Calculated properties

Calculations on CaF2 in Fm-3m (+2% uniaxial strain along [110]) with DFT-LDA yield a calculated energy gap of 6.9 eV. Measurements on unstrained CaF2 (Fm-3m) find a band gap of 12.6 eV.
With AM05, we obtain for ScZrBi in I4/mmm a calculated energy gap of 0.0 eV.